{"formula": "quartz (silica)", "sg": "P3₂21", "case": "germanium substituting for silicon complexed with germanium substituting for silicon, charge -1, spin 1/2, about C1 symmetry, nucleus: O with 2 Ge at 1.72 to 1.92 Å, 1.92 Å from the atom with the most spin", "xc": "HSE06", "remark": "this charge is never the stable one", "principal ¹⁷O hyperfine value (smallest in size) [MHz]": -90.0, "principal ¹⁷O hyperfine value (middle in size) [MHz]": -90.9, "principal ¹⁷O hyperfine value (largest in size) [MHz]": -219, "core-polarization part of the isotropic ¹⁷O hyperfine coupling [MHz]": 34.9}
{"formula": "InAu₂Lu", "sg": "Fm-3m", "case": "r2SCAN structure", "xc": "LAK", "ballistic conductance per area (across the (001) plane) [×10¹⁵ S/m²]": 0.662, "ballistic conductance per area (across the (110) plane) [×10¹⁵ S/m²]": 0.671, "ballistic conductance per area (across the (111) plane) [×10¹⁵ S/m²]": 0.710}
{"formula": "NH2 adsorbed on bare monoclinic HfO2(001)", "case": "coverage 0.95 per nm², intact", "xc": "r2SCAN+rVV10", "remark": "the surface is metastable, as it has a lower form", "shortest bond from adsorbate N to surface Hf [Å]": 2.31, "largest change in N-H bond length on adsorption [Å]": -0.011}
{"formula": "C₉₆H₅₄ model of a-C:H at 36 at% H", "case": "one HCl molecule, at one cell's bottleneck, in a ring of 25 C atoms, centred 1.47 Å from the nearest atom of the undisturbed glass, closest contact H to H 1.94 Å, at the transition state", "xc": "r2SCAN+rVV10", "remark": "the glass is a bond-switching model; for the intact gas, which may also react with the glass", "harmonic wavenumber of the guest with the glass held still (highest mode) [cm-1]": 2810, "harmonic wavenumber of the guest with the glass held still (2nd highest mode) [cm-1]": 510, "harmonic wavenumber of the guest with the glass held still (3rd highest mode) [cm-1]": 400, "harmonic wavenumber of the guest with the glass held still (4th highest mode) [cm-1]": 270, "harmonic wavenumber of the guest with the glass held still (5th highest mode) [cm-1]": 190}
{"formula": "acetylacetone (enol) adsorbed on bare β-Ga2O3(010)", "case": "coverage 0.73 per nm², reacted: split into C5H7O2 (on Ga) and H (on O), 1 O-H bond opened", "xc": "ωB97M-V//r2SCAN+rVV10", "remark": "the surface is metastable, as it has a lower form; other products may be lower", "reactive adsorption energy from the gas (negative if exothermic) [eV]": -3.41}
{"formula": "monoclinic P21/c HfO₂ with 3.12% Sn substitution on the cation sublattice and 3.12% uncompensated vacancies on the O sublattice", "case": "stress-free, one quasi-random Hf31SnO62 cell", "xc": "HSE06 on r2SCAN+rVV10 geometries", "remark": "not checked against measurements", "energy relative to the polar Pca21 phase [meV per formula unit]": -73.1}
{"formula": "alpha-Al2O3", "sg": "R-3c", "case": "Fe on Al's site, charge +2, 3 unpaired electrons, no free-carrier scattering, 1e20 defects/cm³, 300 K, relaxation-time approximation", "xc": "PBEsol (partly with r2SCAN force constants) + T-matrix and Boltzmann transport", "remark": "the same calculation in r2SCAN missed its lab check on dopants that give free carriers; the defect's scattering is probably a little low; leaves out scattering by the defect's spin or reorientation", "phonon frequency (below which 50% of the heat is carried) [THz]": 4.3, "phonon mean free path (below which 50% of the heat is carried) [nm]": 57}
{"formula": "SiH₃ on the 2×1 Si(100) surface, each dimer half OH- and half H-terminated, with the OH ends all on one side of the row", "case": "coverage 0.85 per nm², intact", "xc": "r2SCAN+rVV10", "remark": "at best metastable, as a reacted form is lower in r2SCAN+rVV10; a bond of the surface opens", "deformation energy of the surface [eV]": 2.18, "deformation energy of the adsorbate [eV]": 0.03, "interaction energy of the deformed adsorbate and surface [eV]": -3.05, "nonlocal dispersion term of the adsorption energy [eV]": -0.18, "zero-point energy change on adsorption [eV]": 0.10, "highest harmonic wavenumber of the adsorbate [cm-1]": 2190}
{"formula": "Hf in place of one Ta atom 1.2 Å below the Si-terminated TaSi2(10-12) surface", "xc": "rev-vdW-DF2", "remark": "this method missed its lab check on pure metals", "substitution energy (Hf taken from solid Hf, Ta returned to solid Ta) [eV]": -0.39, "segregation energy (from the like site 4.2 Å deep, negative if this site is favored) [eV]": -0.36}
{"formula": "rupture of the Si–N linkage of SiF₃-N(SiH₃)₂, a molecular model of silicon nitride, by F⁻ together with NH₄⁺ in aqueous medium", "case": "3 further explicit waters, etchant at 1 mol/L, its parts already together, associative path", "xc": "ωB97M-V/SMD//B3LYP-D4", "remark": "this method missed its lab check", "Gibbs energy of the fourth transition state relative to the separated reactants (2 H transfers, 25 °C) [kJ/mol]": -5.2, "Gibbs energy of the fourth intermediate relative to the separated reactants (adduct, 25 °C) [kJ/mol]": -37.3, "Gibbs energy of the fifth transition state relative to the separated reactants (Si-N breaks, 25 °C) [kJ/mol]": -32.4, "Gibbs energy of the product complex relative to the separated reactants (25 °C) [kJ/mol]": -51.1}
{"formula": "unsupported 8-cation-layer (011) slab cleaved from ferroelectric o-ZrO₂ (Pca21)", "case": "polar axis c, at -3% biaxial strain, bare, faces named by its polarization as cut", "xc": "r2SCAN+rVV10", "remark": "not checked against measurements; the film left that phase as it relaxed, and what it became depends on the search", "mean bond length of O bound to 3 cations (at the polarization's positive face) [Å]": 2.13, "mean Bader charge of O bound to 3 cations (at the polarization's positive face) [e]": -1.31}
{"formula": "electron-impact cracking of SnCl₂(OH)₂ gas to SnCl(OH)₂⁺ + Cl + 2e⁻", "xc": "B2GP-PLYP-D3(BJ)//ωB97X-D3(BJ)", "remark": "not checked against measurements", "thermochemical threshold energy at 0 K [eV]": 11.88}
{"formula": "211 MAX phase AlNb₂C", "xc": "PBEsol", "lattice constant a [Å]": 3.0921, "lattice constant c [Å]": 13.845, "observed": "a = 3.1, c = 13.8 Å (MAX phase)"}
{"formula": "a-In–Ga–Zn–O with cation ratio In:Ga:Zn = 1:2:1", "case": "O atom (of a hydroxyl; neighbours Ga at 1.92 Å (which has 4 O), Ga at 1.99 Å (5 O); H at 0.981 Å; 0.98 Å from the defect) at interstitial H (charge +1; as a hydroxyl; nearest metals Ga at 2.4 Å, Ga at 2.4 Å, Ga at 2.7 Å, Ga at 2.8 Å and Ga at 3.2 Å), 1 eV broadening, energy scale calibrated to ZnO's measured peak", "xc": "r2SCAN with a full core hole", "remark": "not checked against measurements; a learned potential made the glass; includes a lasting rearrangement of the glass", "peak cross-section of the O K-edge absorption (1st of 2 peaks) [Mb]": 1.41, "peak cross-section of the O K-edge absorption (2nd of 2 peaks) [Mb]": 1.08}
{"formula": "Hf₀.₅Zr₀.₅O₂:Ce (Pca2₁, Ce on 6.25% of cation sites)", "case": "(111) film at 0% biaxial strain, one quasi-random Hf15Zr15Ce2O64 cell, single domain, axis 1 the long one and 3 along the polarization as counted from fluorite", "xc": "r2SCAN+rVV10", "remark": "not checked against measurements", "piezoelectric constant d33,f of a clamped film (along its normal) [pm/V]": -2.64}
{"formula": "Al(CH₃)₃* dissociation into Al(CH₃)₂* and CH₃* on W(110)", "xc": "harmonic transition-state theory on r2SCAN+rVV10//rev-vdW-DF2", "remark": "the same calculation in rev-vdW-DF2 missed its lab check on barriers; the saddle is mainly another motion than the bond's breaking", "log10 of the forward rate constant in s⁻¹ (200 °C)": 11.9, "log10 of the forward rate constant in s⁻¹ (300 °C)": 12.2, "log10 of the forward rate constant in s⁻¹ (400 °C)": 12.3, "log10 of the backward rate constant in s⁻¹ (300 °C, per site at unit coverages)": 4.9, "log10 of the reaction probability per collision from the gas (300 °C)": 0.0}